DFT results

BaPt2Cu2 (I4/mmm) / optPBE-vdW / calculated band gap 0.00 eV
Zn5CdO6 (R32) / DFT (r2SCAN) / calculated band gap 1.07 eV